Computed values

bare RuAl (110) substrate, C atom (bonded to 3 H and N; C-N 1.44 Å; one of 2 alike) of intact adsorbed Ti(NMe2)4, coverage = 1.00/nm2 by r²SCAN+rVV10 → shortest C-H bond distance 1.09 Å, maximum C–H bond length 1.13 Å, height h above the top non-H atom of the adsorbate-free slab 2.9 Å
hydroxylated m-ZrO2(-111), bridging OH coverage 4.5 nm⁻², H2O adsorbed on a full inhibitor layer of 3-hexyne (bound by hexyne + H* → C6H11*; 3.0 per nm²), 1.33 nm² periodic slab, gas held at 10 Pa by transition-state theory on optB88-vdW//r²SCAN+rVV10 (remark: r2SCAN+rVV10 missed its lab check on layers' densities and losses) → log10 θ_eq of the intact molecule at 250 °C, neglecting reactions -1.7
fcc Ir (space group Fm-3m), Au on Ir's site by RPBE (remark: the same calculation in PBEsol missed its lab check) → principal value of the isotropic elastic dipole tensor, P (positive = expansive) 6.7 eV
free-standing TiO2(100) thin film (rutile, P42/mnm, 8 cation layers), clean surface by one-shot HSE06 on r²SCAN+rVV10 orbitals and geometries (remark: not checked against measurements; the k-mesh can miss a band edge) → ionization energy averaged over both surfaces 8.52 eV
amorphous InGaZnO4 quenched at 270 K/ps, O atom (bonded to 1 In, 2 Ga and 1 Zn; 3.92 Å from the defect) at interstitial H (charge -1; as a hydroxyl; nearest metals Ga at 2.4 Å, In at 2.6 Å, In at 2.6 Å, Zn at 3.0 Å and Ga at 3.2 Å) by DFT (r2SCAN) (remark: not checked against measurements; a learned potential made the glass; it may ionize in a larger cell; metals trap two of the electrons, and in HSE06 such forms are almost never as stable as charge +1; includes a lasting rearrangement of the glass; without the cell's charged background, about 0.2 eV higher per unit of positive charge; with the core hole its sign may differ) → initial-state chemical shift of the O 1s binding energy from its mean in the defect-free film 0.51 eV, O 1s binding energy shift in the initial-state approximation, relative to the same atom without the defect 0.21 eV
reaction Si2Cl6* → 2 SiCl3* on Ni-terminated δ-Ni2Si(100) (axes b < a < c) by optB88-vdW//rev-vdW-DF2 (remark: not checked against measurements) → reaction energy with each species adsorbed separately -1.97 eV
gas-phase dissociative ionization e⁻ + 4-MeOC6H4NH2 → C7H8NO (SMILES COc1ccc([NH])cc1) + H⁺ + 2 e⁻, parent molecule: 4-methoxyaniline by B2GP-PLYP-D3(BJ)//ωB97X-D3(BJ) (remark: this method's mean absolute error is over its lab check's limit; spin-contaminated) → thermochemical threshold at 0 K 17.40 eV
polar orthorhombic (Pca2_1) HfO2, Si on 6.25% of cation sites, dopants filling adjacent cation planes in turn, planes normal to the polar phase's c axis, polar–spacer layer exchange pathway, uniform ferroelectric switching in a Hf30Si2O64 supercell at zero stress by DFT-PBEsol (remark: not checked against measurements) → end-point energy difference of the switching path (final minus initial) at fixed dopant arrangement -14.0 meV per formula unit, c-axis spontaneous polarization, half the polarization change on switching 46.4 μC cm⁻²
single Co adatom on the Cu(100) surface by r²SCAN+rVV10 (remark: this method missed its lab check on barriers) → E_d (hopping, easiest direction) 0.624 eV, barrier for replacement of a surface-layer atom by the adatom (exchange process) 0.934 eV
Pd/1H-MoS2 free-standing monolayer with two adjacent top-face S monovacancies (one Pd atom), as adsorbed, bottom-side approach by r²SCAN+rVV10 (remark: this method missed its lab check) → Δz from the sheet mid-plane (positive upward) -2.82 Å
reaction (1/2) Ta2Cl10(cr) → TaCl5(g), molecular crystal, space group C2/m, Z = 3 in the primitive cell by PBE0-D4//rev-vdW-DF2 (remark: the same calculation in rev-vdW-DF2 missed its lab check on differences between like compounds) → electronic sublimation energy (no vibrational corrections) 77.8 kJ/mol, subl. enthalpy (298 K) 72.9 kJ/mol
m-phase Hf0.5Zr0.5O2 (P21/c) containing gallium at 3.12% and tantalum at 3.12% of all cations, no applied stress, one SQS realization with cell contents Hf15Zr15GaTaO64 by r²SCAN+rVV10 (remark: not checked against measurements) → ΔE vs. Pca2_1 -38.7 meV per formula unit
beta-MoSi2 (space group P6222), interstitial N, in the growth that favours it most, with chemical potentials relative to the elements of -1.87 eV for N by r²SCAN with HSE06 band edges (remark: an unsure finite-size correction; a lower state may be missing; not checked against measurements) → formation energy E_f of the defect with charge -1 for a Fermi level at the top of the valence band 4.95 eV, defect formation energy with E_F halfway between the VBM and CBM 4.68 eV
N DB with three Ga back bonds near the SiO2/(1-100) GaN interface, at a depth of 0.9 Å in the GaN from interface 2 by HISS (remark: one site in one model; shallow levels aren't counted) → stable charge state at the VBM of GaN 0.00 e, charge state with the lowest formation energy for E_F at the CBM of GaN -1 e
amorphous InGaZnO_x (In/Ga/Zn molar ratio 2/1/2), Ga atom (bonded to 4 O at 1.78 to 1.86 Å), defect-free, melt-quenched sample 4 by LAK on r²SCAN geometries (remark: such values missed their lab check; a learned potential made the glass) → ⁷¹Ga quadrupole coupling constant (C_Q) -15.7 MHz
gas-phase dissociative ionization e⁻ + GaH(NMe3) → Ga(NMe3) + H⁺ + 2 e⁻ by PBE0-D3(BJ)//ωB97X-D3(BJ) (remark: not checked against measurements) → thermochemical threshold at 0 K 16.38 eV
gallium vacancy near the heterointerface of pseudomorphic Al0.5Ga0.5N grown on GaN(0001), 6.0 Å into the Al0.5Ga0.5N from interface 2, the N face, (000-1), of GaN against Al0.5Ga0.5N, at a site bonded to 4 N, Fermi level at the VBM of GaN, against α-Ga by DFT (r2SCAN) (remark: one site in one model; the defect moves or rebonds away from this site; includes a wider rearrangement of the stack; not converged with the cell's size; not checked against measurements) → E_form(q = +4) 8.92 eV
antipolar Pbca phase of ZrO2 with Sr substituted on 3.12% of the cation sites and 1.56% of the O sites vacant for charge compensation, in-plane cell vectors of the polar phase's (001) plane scaled by -1% biaxial strain, own orientation of lowest energy, one special quasi-random Zr31SrO63 cell by r²SCAN+rVV10 → volume per cation 33.66 Å^3, average in-plane normal stress, (σ_1 + σ_2)/2, tension positive -3.0 GPa
e + IrOCl → O + IrCl+ + 2e (dissociative ionization, gas phase) by PBE0-D3(BJ)//ωB97X-D3(BJ) (remark: not checked against measurements) → thermochemical threshold at 0 K 14.03 eV
bond scission in a free Ge(SH) molecule yielding Ge and SH by r²SCAN-D4//ωB97X-D3(BJ) (remark: not checked against measurements; an atom's spin-orbit lowering may be too small) → 0 K bond dissociation energy 3.43 eV
diamond-cubic Ge, substitutional oxygen atom, C_2v-symmetric defect with net charge 0, using the measured cell parameters by DFT-PBEsol → mean O–Ge distance over 2 neighbors of the defect O atom in a 64-site cell with one k-point 1.886 Å
sulfur substituting for silicon at the (211) twin boundary in C11b WSi2, substitutional at the most open Si site, one solute per 0.85 nm² by DFT (r2SCAN) (remark: not checked against measurements) → energy of the segregated solute minus that of the solute on a substitutional site in bulk WSi2 -1.15 eV
an O vacancy near the interface of SiO2 on the polar faces of 4H-SiC, 0.9 Å into the amorphous SiO2 from interface 1, the Si face, (0001), of 4H-SiC against SiO2, at a site bonded to 2 Si by DFT (r2SCAN) (remark: one site in one model; shallow levels aren't counted) → stable charge state across the 4H-SiC band gap 0.00 e
Cl substituting for Al at the NiAl(110)/Si-terminated 3C-SiC(111) coincidence interface, one solute atom per 1.16 nm², with SiC strained 1.4% and -0.6% to fit a 10:14 surface-cell match at 10.9° rotation by RPBE (remark: not checked against measurements; an idealized interface, with no sites tried inside the SiC) → E_seg at the most stable segregation site, relative to a substitutional site in bulk NiAl (negative if bound) -2.51 eV
clean tungsten (110) surface, tetrakis(ethylmethylamido)hafnium adsorbed on a full inhibitor layer of trimethoxy(propyl)silane (bound by Si(nPr)(OMe)3 → SiC5H13O2* + CH2O* + ½ H2; 2.0 per nm²), 1.48 nm² periodic slab, gas held at 10 Pa by transition-state theory on optB88-vdW//r²SCAN+rVV10 (remark: not checked against measurements; with estimated vibrations) → log10 θ_eq of the intact molecule at 250 °C, neglecting reactions -5.3
gas-phase reaction Zr(NMe2)4 + NH3 → Zr(NH2)(NMe2)3 + HNMe2 by transition-state theory on r²SCAN-D4//PBE0-D3(BJ) (remark: not checked against measurements; the saddle lies below the separated products; the barrier from the reactants' complex may be much higher) → log10 k_eff (s⁻¹) per molecule at 100 Pa co-reactant pressure and 200 °C 0.7, log10 k_eff (s⁻¹) per molecule at 100 Pa co-reactant pressure and 300 °C 1.0, log10 k_eff (s⁻¹) per molecule at 100 Pa co-reactant pressure and 400 °C 1.2
reaction RhCp(CO)* → Rh(CO)* + (Cp)* on Si-terminated MnP-type RhSi(011) (axes b < a < c) by RPBE//rev-vdW-DF2 (remark: a much lower path may exist; DFT didn't follow the whole path) → E_TS − E_IS, with the adsorbed reactant as initial state 1.61 eV
fluorine substituting for oxygen in amorphous indium zinc oxide with In:Zn = 1:5, site-averaged, E_F at the CBM, relative to ½F2 and ½O2 by HISS (remark: a learned potential made the glass; not checked against measurements) → E_form, charge state +1 -0.85 eV
gaseous SiMe3Et, name: ethyltrimethylsilane by r²SCAN-D4//ωB97X-D3(BJ) (remark: not checked against measurements) → vertical ionization potential 9.50 eV, AIE 8.52 eV
the aqueous cleavage of the Si-H bond of Si(OH)-H on an edge of a ten-atom cage cut from silicon and capped with H, as on a (100) face (a cluster model of silicon) by F⁻, 3 further explicit waters, etchant at 1 mol/L, associative path by r²SCAN-D4/SMD//B3LYP-D4 (remark: this method missed its lab check) → largest free energy barrier at 25 °C measured from the reactants or any preceding minimum 66.7 kJ/mol, base-10 logarithm of the per-bond Eyring rate in s⁻¹ at 25 °C and an etchant concentration of 1 mol L⁻¹ 1.1
aqueous half-reaction [MoO2F2(H2O)2] + H⁺ + e⁻ ⇌ [MoOF2(OH)(H2O)2] by r²SCAN-D4/SMD//B3LYP-D4 with no outer waters (remark: the same calculation in ωB97M-V/SMD missed its lab check; the method's mean absolute error on like measurements is 0.26 V; a structure keeps a stray imaginary mode) → standard redox potential (vs. SHE) -0.28 V
the gas-phase dissociative ionization e⁻ + TiCl4(NMe3) → TiCl4⁺ + NMe3 + 2 e⁻ by B2GP-PLYP-D3(BJ)//ωB97X-D3(BJ) (remark: not checked against measurements) → thermochemical threshold at 0 K 12.08 eV